Computed values

At the r2SCAN level, an O atom (bonded to 1 In and 2 Ga; 2.65 Å from the defect) (the lower in coupling of 2 such) at interstitial H (charge -1; as H on metal; nearest metals Ga at 1.6 Å, In at 2.0 Å, In at 3.3 Å, Ga at 3.4 Å and Ga at 3.5 Å) in non-crystalline In-Ga oxide of metal composition In:Ga = 1:5 (remark: such values missed their lab check; a learned potential made the glass; usually not the lowest form at this charge; the sign means little, as η is near 1) shows an electric quadrupole coupling constant C_Q of the O-17 nucleus of -4.25 MHz and an asymmetry ηQ of the quadrupole coupling tensor of 0.95.
According to HSE06 on r²SCAN geometries, an O atom (bonded to 1 In and 2 Ga; 2.95 Å from the defect) at an O vacancy holding one H (charge -1; as H on metal; the missing O was bonded to 1 In and 2 Ga; nearest metals Ga at 1.7 Å, Ga at 1.9 Å, In at 2.2 Å, In at 3.2 Å and Ga at 3.5 Å) in non-crystalline In-Ga oxide of metal composition In:Ga = 1:2 (remark: such values missed their lab check; a learned potential made the glass; the structure isn't a minimum in HSE06; metals trap two of the electrons, and in HSE06 such forms are almost never as stable as charge +1) has an electric quadrupole coupling constant C_Q of the O-17 nucleus of 6.18 MHz.
At the r2SCAN level, an O atom (bonded to 3 In; to 3 In and 1 Zn without the defect; 3.40 Å from the defect) at interstitial H (charge +1; as a hydroxyl; nearest metals In at 2.6 Å, Zn at 2.6 Å, In at 2.7 Å, In at 2.7 Å and In at 3.0 Å) in non-crystalline In-Zn oxide of metal composition In:Zn = 2:1 (remark: such values missed their lab check; a learned potential made the glass; includes a lasting rearrangement of the glass) shows an electric quadrupole coupling constant C_Q of the O-17 nucleus of 3.06 MHz and an asymmetry ηQ of the quadrupole coupling tensor of 0.51.
At the r2SCAN level, an O atom (bonded to 1 In, 1 Ga and 1 Zn; 3.04 Å from the defect) at an O vacancy holding one H (charge -1; as H on metal; the missing O was bonded to 1 Ga and 2 Zn; nearest metals Zn at 1.2 Å, Zn at 1.8 Å, Ga at 1.9 Å, Zn at 3.3 Å and Ga at 3.8 Å) in low-density amorphous structure of InGaZnO₄ at 5.53 grams per cubic centimetre (remark: such values missed their lab check; a learned potential made the glass; it may ionize in a larger cell; metals trap two of the electrons, and in HSE06 such forms are almost never as stable as charge +1) shows an electric quadrupole coupling constant C_Q of the O-17 nucleus of 4.67 MHz and an asymmetry ηQ of the quadrupole coupling tensor of 0.20.
According to r2SCAN, an O atom (bonded to 3 Ga; 3.55 Å from the defect) at an O vacancy holding one H (charge +1; as H on metal; the missing O was bonded to 2 Ga and 1 Zn; nearest metals Ga at 1.7 Å, Ga at 2.2 Å, Zn at 2.7 Å, Ga at 2.9 Å and Ga at 3.5 Å) in a-InGaZnO (In:Ga:Zn = 1:4:1) (remark: such values missed their lab check; a learned potential made the glass) has an electric quadrupole coupling constant C_Q of the O-17 nucleus of 5.91 MHz and an asymmetry ηQ of the quadrupole coupling tensor of 0.23.
At the LAK on r²SCAN geometries level, an O atom (bonded to 2 In and 1 Ga; 3.49 Å from the defect) at an O vacancy (charge 0; the missing O was bonded to 1 In, 1 Ga and 2 Zn; nearest metals Ga at 1.6 Å, In at 1.6 Å, Zn at 2.7 Å, Zn at 2.9 Å and Ga at 3.1 Å) in a-InGaZnO (In:Ga:Zn = 1:1:2) (remark: such values missed their lab check; a learned potential made the glass; the sign means little, as η is near 1) shows an electric quadrupole coupling constant C_Q of the O-17 nucleus of -3.84 MHz.
According to LAK on r²SCAN geometries, an O atom (bonded to 1 In and 3 Zn at 1.96 to 2.23 Å) in non-crystalline In-Zn oxide of metal composition In:Zn = 1:3 (no defects, quench #7) (remark: such values missed their lab check; a learned potential made the glass) has an electric quadrupole coupling constant C_Q of the O-17 nucleus of -2.07 MHz.
According to LAK on r²SCAN geometries, an O atom (bonded to 3 In and 1 Ga at 1.89 to 2.49 Å) in non-crystalline In-Ga oxide of metal composition In:Ga = 1:1 (no defects, quench #7) (remark: such values missed their lab check; a learned potential made the glass) has an electric quadrupole coupling constant C_Q of the O-17 nucleus of -2.22 MHz.
At the r²SCAN with semicore states level, an O atom (bonded to 4 In at 2.21 to 2.29 Å) in non-crystalline In-Zn oxide of metal composition In:Zn = 5:1 (no defects, quench #7) (remark: such values missed their lab check; a learned potential made the glass) shows an electric quadrupole coupling constant C_Q of the O-17 nucleus of 2.53 MHz.
According to LAK on r²SCAN geometries, an O atom (bonded to 1 Ga and 2 Zn; 2.84 Å from the defect) at an O vacancy holding two H (charge 0; as two H on metals; the missing O was bonded to 1 In and 2 Ga; nearest metals In at 1.9 Å, Ga at 2.0 Å, Ga at 2.5 Å, Ga at 3.2 Å and Ga at 3.6 Å) in amorphous In-Ga-Zn oxide (In:Ga:Zn = 2:3:1) (remark: such values missed their lab check; a learned potential made the glass; includes a lasting rearrangement of the glass) has an electric quadrupole coupling constant C_Q of the O-17 nucleus of 3.41 MHz.
At the HSE06 on r²SCAN geometries level, an O atom (bonded to 3 In; 3.85 Å from the defect) at interstitial H (charge -1; as H on metal; nearest metals In at 1.8 Å, In at 2.1 Å, In at 2.3 Å, In at 2.8 Å and In at 3.5 Å) in amorphous In-Ga oxide (In:Ga = 3:1) (remark: such values missed their lab check; a learned potential made the glass; usually not the lowest form at this charge) shows an electric quadrupole coupling constant C_Q of the O-17 nucleus of 5.35 MHz.
At the r²SCAN with semicore states level, an O atom (bonded to 1 Ga and 3 Zn at 1.85 to 2.17 Å) in a-InGaZnO (In:Ga:Zn = 3:2:1) (no defects, quench #6) (remark: such values missed their lab check; a learned potential made the glass) shows an electric quadrupole coupling constant C_Q of the O-17 nucleus of 3.70 MHz.
At the LAK on r²SCAN geometries level, an O atom (bonded to 3 In and 1 Ga at 2.01 to 2.26 Å) in non-crystalline In-Ga oxide of metal composition In:Ga = 2:1 (no defects, quench #8) (remark: such values missed their lab check; a learned potential made the glass) shows an electric quadrupole coupling constant C_Q of the O-17 nucleus of -2.29 MHz.
According to r2SCAN, an O atom (bonded to 1 In and 2 Ga; 3.86 Å from the defect) at interstitial H (charge -1; as H on metal; nearest metals In at 1.7 Å, Ga at 2.5 Å, Ga at 3.1 Å, Ga at 3.1 Å and In at 3.2 Å) in a-InGaZnO (In:Ga:Zn = 1:2:1) (remark: such values missed their lab check; a learned potential made the glass; usually not the lowest form at this charge) has an electric quadrupole coupling constant C_Q of the O-17 nucleus of 5.82 MHz and an asymmetry ηQ of the quadrupole coupling tensor of 0.16.
According to r2SCAN, an O atom (bonded to 3 In; 3.62 Å from the defect) at interstitial H (charge -1; as H on metal; nearest metals In at 1.9 Å, In at 2.0 Å, In at 2.9 Å, In at 3.3 Å and In at 3.4 Å) in In₂O₃ in the amorphous phase (remark: such values missed their lab check; a learned potential made the glass; the structure isn't a minimum in HSE06; usually not the lowest form at this charge) has an electric quadrupole coupling constant C_Q of the O-17 nucleus of 5.32 MHz and an asymmetry ηQ of the quadrupole coupling tensor of 0.60.
According to r2SCAN, an O atom (of a hydroxyl; neighbours Zn at 2.06 Å (which has 5 O), Zn at 2.08 Å (4 O), Ga at 2.09 Å (5 O); H at 0.974 Å; 0.97 Å from the defect) at interstitial H (charge -1; as a hydroxyl; nearest metals Zn at 2.5 Å, Ga at 2.6 Å, Ga at 2.6 Å, Zn at 2.7 Å and Zn at 2.9 Å) in non-crystalline Ga-Zn oxide of metal composition Ga:Zn = 1:1 (remark: such values missed their lab check; a learned potential made the glass; metals trap two of the electrons) has an electric quadrupole coupling constant C_Q of the O-17 nucleus of -5.79 MHz and an asymmetry ηQ of the quadrupole coupling tensor of 0.57.
At the LAK on r²SCAN geometries level, an O atom (bonded to 1 In, 1 Ga and 2 Zn; 3.44 Å from the defect) at interstitial H (charge -1; as a hydroxyl; nearest metals Zn at 2.3 Å, Zn at 2.3 Å, Zn at 2.5 Å, Zn at 2.6 Å and Zn at 2.8 Å) in a-InGaZnO (In:Ga:Zn = 2:1:3) (remark: such values missed their lab check; a learned potential made the glass; metals trap two of the electrons, and in HSE06 such forms are almost never as stable as charge +1; includes a lasting rearrangement of the glass) shows an electric quadrupole coupling constant C_Q of the O-17 nucleus of 2.13 MHz.
According to HSE06 on r²SCAN geometries, an O atom (bonded to 4 In; 2.99 Å from the defect) at an O vacancy (charge 0; the missing O was bonded to 4 In; nearest metals In at 1.8 Å, In at 2.0 Å, In at 2.4 Å, In at 2.7 Å and In at 3.9 Å) in a-InGaZnO (In:Ga:Zn = 10:1:1) (remark: such values missed their lab check; a learned potential made the glass) has an electric quadrupole coupling constant C_Q of the O-17 nucleus of 1.89 MHz.
At the HSE06 on r²SCAN geometries level, an O atom (bonded to 3 Zn; 2.81 Å from the defect) at an O vacancy with two H 4.1 and 4.2 Å away (charge 0; as two H on metals; the missing O was bonded to 4 In; the metals nearest to the vacant site are In at 2.3 Å, In at 2.6 Å, In at 2.6 Å, In at 2.8 Å and Zn at 3.0 Å) in non-crystalline In-Zn oxide of metal composition In:Zn = 1:2 (remark: such values missed their lab check; a learned potential made the glass) shows an electric quadrupole coupling constant C_Q of the O-17 nucleus of 3.72 MHz.
At the HSE06 on r²SCAN geometries level, an O atom (bonded to 2 Ga and 1 Zn; 3.91 Å from the defect) at interstitial H (charge -1; as a hydroxyl; nearest metals Ga at 2.4 Å, Zn at 2.5 Å, Zn at 2.6 Å, Zn at 2.6 Å and Ga at 2.7 Å) in non-crystalline Ga-Zn oxide of metal composition Ga:Zn = 2:1 (remark: such values missed their lab check; a learned potential made the glass; metals trap two of the electrons; includes a lasting rearrangement of the glass) shows an electric quadrupole coupling constant C_Q of the O-17 nucleus of 5.64 MHz.
At the r²SCAN with semicore states level, an O atom (bonded to 3 Ga at 1.83 to 1.95 Å) in non-crystalline Ga-Zn oxide of metal composition Ga:Zn = 5:1 (no defects, quench #6) (remark: such values missed their lab check; a learned potential made the glass) shows an electric quadrupole coupling constant C_Q of the O-17 nucleus of 5.42 MHz.
At the HSE06 on r²SCAN geometries level, an O atom (bonded to 2 In and 1 Ga; 3.54 Å from the defect) at interstitial H (charge -1; as H on metal; nearest metals In at 1.9 Å, In at 1.9 Å, Ga at 3.2 Å, Ga at 3.3 Å and Ga at 3.3 Å) in a-InGaZnO (In:Ga:Zn = 3:1:1) (remark: such values missed their lab check; a learned potential made the glass; usually not the lowest form at this charge) shows an electric quadrupole coupling constant C_Q of the O-17 nucleus of 5.48 MHz.
According to r²SCAN with semicore states, an O atom (bonded to 3 Ga at 1.87 to 1.88 Å) in Ga₂O₃ in the amorphous phase (no defects, quench #5) (remark: such values missed their lab check; a learned potential made the glass) has an electric quadrupole coupling constant C_Q of the O-17 nucleus of 4.76 MHz.
According to HSE06 on r²SCAN geometries, an O atom (bonded to 1 In and 2 Zn; to 1 In and 3 Zn without the defect; 2.73 Å from the defect) at an O vacancy (charge +2; the missing O was bonded to 1 Ga and 3 Zn; nearest metals Zn at 2.2 Å, Ga at 2.3 Å, Zn at 2.5 Å, Zn at 2.6 Å and Ga at 3.1 Å) in a-InGaZnO (In:Ga:Zn = 1:3:6) (remark: such values missed their lab check; a learned potential made the glass; includes a lasting rearrangement of the glass) has an electric quadrupole coupling constant C_Q of the O-17 nucleus of 4.56 MHz.